First-principles data

Q: What does r2SCAN meta-GGA give for Se on As's site next to Si on As's site in zinc-blende GaAs in F-43m (charge 0, Cs symmetry, local vibrational mode: the 3rd highest of 3, mainly a stretch of Ga-Si)?
A: The harmonic wavenumber ν̃ is 383 cm⁻¹, the harmonic vibrational frequency (64-site supercell, single k-point) is 382 cm⁻¹ and the harmonic vibrational frequency with silicon-30 substituted for the defect's silicon-28 atom is 373 cm⁻¹.

Q: What does r2SCAN+rVV10 give for a shorted capacitor of polar (Pca21) Hf0.5Zr0.5O2 (111) between Pt(111) electrodes (10 cation planes thick, ordered alloy, fcc Pt strained to fit the film, abrupt single-domain model, polarization counted from cubic fluorite) (remark: the same calculation in HSE06 missed its lab check; an electrode reconstructed)?
A: The n-type SBH (polarization away from the interface) is 2.43 eV, the electron Schottky barrier height with polarization pointing toward the interface is 2.40 eV, the p-type SBH (polarization away from the interface) is 2.16 eV and the p-type SBH (polarization into the interface) is 2.19 eV.

Task: estimate the transition-state theory on ωB97M-V//r2SCAN+rVV10 result for the reaction O-H* + Si2Cl6 → O-Si(SiCl3)Cl2* + HCl (first ligand exchange; SiCl3 = trichlorosilyl) on Si0.5Ge0.5(100) with dimer Si sites terminated by OH and dimer Ge sites by H, in a side-to-side alternating pattern along the row (cell cross-section 1.22 nm² parallel to the surface) (remark: r2SCAN+rVV10 missed its lab check on barriers; one random arrangement of the alloy).
Answer: log10 k_ads→TS (k in s⁻¹) at 300 °C 6.6 and log10 k_ads→TS (k in s⁻¹) at 400 °C 7.4

Q: What does HSE06 band edges on the r2SCAN+rVV10 line-up give for a shorted FeCAP made of (001)-oriented Pca21 Hf0.5Zr0.5O2 and (111)-oriented, tantalum-terminated TaN electrodes (8 cation planes thick, ordered alloy, rock-salt TaN strained to fit the film, abrupt single-domain model, polarization counted from cubic fluorite, with 1 O removed for each outermost cation at its top interface, polarized toward the top interface) (remark: this method missed its lab check; an electrode reconstructed)?
A: The n-type SBH (polarization away from the interface) is 1.36 eV, the electron Schottky barrier height with polarization pointing toward the interface is 0.92 eV, the p-type SBH (polarization away from the interface) is 4.38 eV and the p-type SBH (polarization into the interface) is 4.83 eV.

Task: estimate the r2SCAN on HSE06 geometries result for Ge on Al's site next to Ge on Al's site in alpha-Al2O3 in R-3c (charge -1, spin 1/2, about C1 symmetry, nucleus: O with 3 Al at 1.83 to 1.94 Å and 1 Ge at 2.05 Å, 2.05 Å from the atom with the most spin) (remark: this charge is never the stable one; in a test radical the isotropic part was over 25% off the all-electron value).
Answer: Fermi contact hyperfine coupling a_iso of ¹⁷O -135 MHz and ¹⁷O anisotropic hfi parameter (A∥ − a)/2 -20.7 MHz

Q: What does r2SCAN ΔSCF on r2SCAN+rVV10 geometries give for a Co atom (bonded to 4 C and Co, and to 2 Al of the surface) of intact adsorbed dicobalt hexacarbonyl tert-butylacetylene on clean RuAl(110) slab (surface coverage 1.00 nm⁻²) (remark: not checked against measurements; partly dissociated, with a bond stretched by over 18%; at best metastable, as a reacted form is lower; less sure for a transition metal in a compound)?
A: The core-level Co 2p3/2 binding-energy shift (relative to Co bonded to 5 C and Co in gaseous CCTBA, after adding the adsorbate-free surface's work function) is -3.30 eV, the initial-state part of the Co 2p3/2 shift (relative to Co bonded to 5 C and Co in gaseous CCTBA, after adding the adsorbate-free surface's work function) is -0.99 eV and the final-state (screening) part of the Co 2p3/2 shift (relative to Co bonded to 5 C and Co in gaseous CCTBA, after adding the adsorbate-free surface's work function) is -2.31 eV.

Task: estimate the DFT (PBEsol) result for Zn substituting for Cu at the Σ5 (310)[001] symmetric tilt grain boundary in fcc Cu (one Zn atom per 0.20 nm² of boundary, pulled along its normal at 0 K with the lateral lattice held, 40-site bicrystal 3.6 Å across at its narrowest with boundaries 12 Å apart, strain counted from the clean bicrystal's length, tension positive).
Answer: normal stress at 16.5% strain 18.3 GPa and normal stress at 17.25% strain 18.6 GPa

Task: estimate the DFT-LDA result for the Co-decorated Σ9 [1-10] (221) symmetrical tilt GB in CsCl-type NiAl (Co on Al sites) (boundary loaded with 4.06 solute atoms per nm²) (remark: a lower structure may exist).
Answer: m_Co, magnetic moment of the Co solute 1.03 Bohr magnetons

Task: estimate the r2SCAN+rVV10 result for a surface Ru atom (bonded to 3 H and 9 Ru, and to C of the adsorbate; level with the adsorbate-free surface's top heavy atom) beside intact adsorbed C2H2 on H-covered Ru(0001) (θ = 1 ML, fcc sites) (surface coverage 0.99 nm⁻²) (remark: at best metastable, as a reacted form is lower; a bond of the surface opens).
Answer: shortest Ru–H bond length 1.93 Å, longest Ru–H bond length 2.05 Å, minimum Ru–Ru bond length 2.58 Å, longest Ru–Ru bond length 2.72 Å and interatomic distance of the Ru-C bond (substrate to adsorbate) 2.57 Å

Q: What does r2SCAN meta-GGA give for H interstitial in an amorphous In-Mg mixed oxide (In:Mg = 5:1 by moles of metal) (number of atoms: 145, sample index: 5) (remark: a learned potential made the glass; not checked against measurements; the RPA puts such levels lower in energy)?
A: The Ec − E(+1/-1) between the ground-state sites of the two charge states (q = -1: hydride only) is -1.30 eV.

Task: estimate the HISS result for a Ru atom occupying an In lattice site in bixbyite In2O3 in No. 206 (6-coordinate In site, mean In–O bond length 2.18 Å, spin-only moments 2 μB (charge +1) and 1 μB (charge 0)) (remark: such values missed their lab check).
Answer: E_opt (vertical), electron photoionization to the conduction band from charge 0 1.62 eV

Task: estimate the r2SCAN+rVV10 result for polar orthorhombic (Pca21) HfO2 with Sc on 12.5% of the cation sites and Mo on 6.25% of the cation sites (stress-free, one quasi-random Hf26Sc4Mo2O64 cell, single domain, axis 1 the long one and 3 along the polarization as counted from fluorite) (remark: not checked against measurements).
Answer: d33 -2.3 pm/V, d31 -5.3 pm/V, d32 -2.1 pm/V, d15 -5.0 pm/V, d24 6.7 pm/V and effective piezoelectric coefficient d33,f of a clamped film along c -4.25 pm/V

Q: What does r2SCAN meta-GGA give for a Zn atom (bonded to 4 O; 2.53 Å from the defect) at interstitial H (charge +1; as a hydroxyl; nearest metals In at 2.4 Å, Zn at 2.4 Å, Zn at 2.5 Å, Zn at 2.6 Å and Zn at 2.7 Å) in amorphous In-Ga-Zn-O (In:Ga:Zn = 2:1:3) (remark: such values missed their lab check; a learned potential made the glass)?
A: The ⁶⁷Zn quadrupole coupling C_Q (eQV_zz/h) is -10.7 MHz and the η (EFG) is 0.18.

Q: What does r2SCAN+rVV10 give for an α-In2Se3-type monolayer of AlGaSe2Te (Se-Al-Te-Ga-Se from the bottom) (the polar form is the one with its fourfold metal below, in the reversed form with its fourfold metal above, on the polar form's lattice) (remark: not checked against measurements; the polar form is unstable)?
A: The valence band edge Ev at the zone centre relative to the vacuum above the top surface is -4.382 eV and the vacuum-aligned CBM at the Gamma point (top-side vacuum reference) is -3.994 eV.

Task: estimate the r2SCAN meta-GGA result for interstitial O near the Si(111)/SiO2 interface (on the a-SiO2 side, 5.6 Å from interface 2, bonds to Si: 2 at charge 0, 2 at charge -2) (remark: one site in one model; one charge is only metastable; the defect moves or rebonds away from this site; its depth differs with its charge; the same calculation in HSE06 missed its lab check).
Answer: 0/-2 CTL with respect to the VBM of Si -0.29 eV and -1/-2 CTL with respect to the VBM of Si -0.37 eV

Q: What does r2SCAN meta-GGA give for a metal with a share of the trapped electrons at an O vacancy holding one H (charge -1; with two electrons trapped on metals) in amorphous In-Ga-Zn-O (In:Ga:Zn = 1:3:2) (remark: such values missed their lab check; a learned potential made the glass; some sites may ionize in a larger cell; some sites aren't minima in HSE06; some sites include a lasting rearrangement of the glass; most sites are probably less stable than at charge +1)?
A: The gallium-71 quadrupolar coupling magnitude C_Q averaged across 22 sites where the atom is gallium is 22.8 MHz, the ⁷¹Ga QCC magnitude (C_Q), min. of 22 sites where the metal is Ga is 12.8 MHz, the maximum absolute ⁷¹Ga quadrupolar coupling constant C_Q among 22 sites where that atom is Ga is 43.1 MHz and the 1σ width of the distribution of ⁷¹Ga quadrupolar coupling magnitudes C_Q over 22 sites where that atom is gallium is 7.1 MHz.

Task: estimate the HSE06 hybrid DFT result for interstitial O near the interface of amorphous HfO2 on amorphous InGaZnO4 (5.5 Å into the amorphous HfO2 from interface 2, bonded to 2 Hf + 1 O at charge +2, bonded to 3 Hf at charge -2) (remark: one site in one model; the defect moves or rebonds away from this site; its depth differs with its charge; this method missed its lab check).
Answer: effective electron correlation energy, U_eff, of the defect in charge state +1 -0.31 eV and effective electron correlation energy, U_eff, of the defect in charge state 0 1.16 eV

Task: estimate the RPBE-D3//r2SCAN+rVV10 result for SiH2Cl2 adsorbed on Ge(110), with one H on each top Ge atom (coverage 0.74 per nm², intact) (remark: not checked against measurements).
Answer: adsorption energy (negative if bound) -0.27 eV

Q: What does r2SCAN meta-GGA give for an O atom (bonded to 1 Ga and 2 Zn at 1.81 to 2.02 Å) in amorphous ternary oxide containing gallium and zinc in a mole ratio of 1 to 1 (non-defective cell, melt-quench realization 3) (remark: such values missed their lab check; a learned potential made the glass)?
A: The C_Q(¹⁷O) is 3.36 MHz and the η (EFG) is 0.72.

Task: estimate the PW6B95-D3(BJ)//ωB97X-D3(BJ) result for the gas-phase protolysis MoCp2Cl2 + CH3OH → Mo(CH3O)Cp2Cl + HCl (remark: the same calculation in ωB97M-V missed its lab check on transition metals' reaction enthalpies).
Answer: ΔH_rxn at 298 K 66.8 kJ/mol

Task: estimate the rev-vdW-DF2 result for cyclo[CH(CH3)CH2CH2CH2CH2](ads) on Rh(100) (remark: this method missed its lab check on binding energies).
Answer: harmonic Gibbs free energy of adsorption at 10 Pa and 200 °C 0.40 eV, harmonic Gibbs free energy of adsorption at 10 Pa and 300 °C 0.65 eV and harmonic Gibbs free energy of adsorption at 10 Pa and 400 °C 0.90 eV

Task: estimate the r2SCAN with a full core hole result for an O atom (neighbours Ga at 1.93 Å (which has 4 O), Ga at 1.96 Å (4 O), Ga at 1.97 Å (4 O), Ga at 2.13 Å (5 O); 2.21 Å from the defect) at an O vacancy (charge +2; the missing O was bonded to 2 Ga and 1 Zn; nearest metals Ga at 1.8 Å, Zn at 2.0 Å, Ga at 2.1 Å, Ga at 3.3 Å and Ga at 3.7 Å) in low-density amorphous InGaZnO4 (5.53 g/cm³) (broadening of 1 eV, energy axis shifted so the ZnO peak matches experiment) (remark: not checked against measurements; a learned potential made the glass).
Answer: O K-edge peak absorption cross section (single peak) 1.45 Mb

Q: What does LAK on r2SCAN geometries give for an O atom (bonded to 3 Ga; 3.41 Å from the defect) at an O vacancy (charge +2; the missing O was bonded to 3 Ga; nearest metals Ga at 2.4 Å, Ga at 2.5 Å, Ga at 2.7 Å, Ga at 3.1 Å and Ga at 3.7 Å) in Ga2O3 in the amorphous phase (remark: such values missed their lab check; a learned potential made the glass; includes a lasting rearrangement of the glass)?
A: The C_Q(¹⁷O) is -4.66 MHz.

Q: What does PBEsol on HSE06 geometries give for Zn on Y's site in cubic Y2O3 in Ia-3 (charge 0, spin 1/2, on the Y site with 6 O at a mean 2.28 Å, about C1 symmetry, nucleus: O with 4 Y at 2.26 to 2.37 Å, 2.79 Å from the atom with the most spin) (remark: a lower, rearranged state exists; the sign means little, as η is near 1)?
A: The nuclear quadrupole coupling constant of ¹⁷O is 1.47 MHz.

Task: estimate the RPBE on r2SCAN geometries result for Pd_Ta in a-Ta40W35Si25 (site-averaged) (remark: not checked against measurements; a learned potential made the glass; only 2 sites gave a value; sites were chosen for an easy hop of the host's atom).
Answer: binding energy of the solute–V_Ta pair at neighbouring sites (positive = bound) 0.14 eV, Em (hop into adjacent Ta vacancy) 0.43 eV and vacancy-assisted diffusion activation energy measured from the Ta self-diffusion value (difference of migration barriers, less the binding to the vacancy) -0.54 eV

Task: estimate the r2SCAN+rVV10 result for monoclinic (P21/c) ZrO2 with La on 6.25% of the cation sites and Ta on 6.25% of the cation sites (clamped to the polar phase's (001) plane at +2% biaxial strain, in its own lowest orientation, one quasi-random Zr28La2Ta2O64 cell) (remark: not checked against measurements).
Answer: energy difference from the polar Pca2_1 film, E − E_film(Pca2_1) -46.4 meV per formula unit

Q: What does r2SCAN+rVV10 give for a Si atom (bonded to 3 H and N) of intact adsorbed SiH3(NiPr2) on clean β-Si3N4(0001) slab (surface coverage 0.67 nm⁻²) (remark: the surface is metastable, as it has a lower form; at best metastable, as a reacted form is lower)?
A: The shortest Si–H bond length is 1.47 Å, the longest Si–H bond length is 1.58 Å, the Si-N bond distance is 1.70 Å and the height relative to the topmost heavy atom of the surface before adsorption is 2.3 Å.

Q: What does r2SCAN ΔSCF on r2SCAN+rVV10 geometries give for a surface Hf atom (bonded to 5 F and 3 O; 2.1 Å below the adsorbate-free surface's top heavy atom; one of 2 alike) beside intact adsorbed TiCl4 on fluorinated m-HfO2(-111) slab with 18.3 F atoms per nm² of surface (surface coverage 0.76 nm⁻²) (remark: its lab check passed, but had no case like this; the surface is metastable, as it has a lower form; partly dissociated, with a bond stretched by over 18%; a bond of the surface opens; less sure for a transition metal in a compound)?
A: The Hf 4f7/2 chemical shift referenced to the substrate's own Hf 4f7/2 line is 0.47 eV, the initial-state component of the Hf 4f7/2 binding energy shift with respect to the substrate line is 0.10 eV and the final-state contribution to the Hf 4f7/2 core-level shift relative to the substrate peak is 0.37 eV.

Q: What does ωB97M-V/SMD//B3LYP-D4 give for HO2⁻ (O-O intact) cleavage of the Ti-N bond of Ti(OH)3-NHTi(OH)3 in aqueous solution, a cluster model of the oxidised surface of Ti nitride (pathway with the entering group first bound to the metal, at 1 M etchant with 3 more explicit waters) (remark: this method missed its lab check; the metal has fewer neighbors than in many solids, so may react far more easily than its film; the metal may hold too few waters; ωB97M-V's barriers on metals are below measured ones; forms with a further bridge, which can be much lower, were left out)?
A: The contribution of the gas-phase electronic energy to Δ‡G at T = 25 °C is -0.1 kJ/mol, the continuum solvation correction ΔΔG_solv to the free-energy barrier at 25 °C is 41.0 kJ/mol, the zero-point energy contribution to the Gibbs free energy of activation at 25 °C is -13.9 kJ/mol, the thermal enthalpy component of the free energy barrier at 25 °C is 1.8 kJ/mol and the −TΔS‡ at 25 °C is -4.1 kJ/mol.

Q: What does ωB97X-D3(BJ) give for the post-reaction complex of the ligand exchange MoH(O)2Br + AlH3 → MoH2(O)2 + AlH2Br in the gas phase (singlet state)?
A: The Al–Br distance (bond formed in the reaction) is 2.58 Å and the bond order (Mayer) of the Al–Br bond formed on going from reactants to products is 0.42.

Q: What does TASK on r2SCAN geometries give for AlP (F-43m) with Te on 3.12% of the P sites (7.6×10²⁰ cm⁻³) (periodic array of neutral dopants, at the undoped r2SCAN lattice, no spin-orbit coupling) (remark: the same calculation in HSE06 missed its lab check)?
A: The m*_opt (undoped host, rigid bands, same electron concentration) is 0.405 m_0 and the unscreened plasma frequency ħω_p (rigid-band model of the undoped host, same electron density) is 1.61 eV.

Q: What does HSE06 on r2SCAN+rVV10 geometries give for a bilayer of GaSe-type Ga2SSe (S-Ga-Ga-Se from the bottom) on GaS in AbbA BaaB stacking (sites labeled bottom to top, uppercase for anions and lowercase for cations, strained to the same lattice parameter) (remark: not checked against measurements)?
A: The computed band gap Eg is 2.77 eV.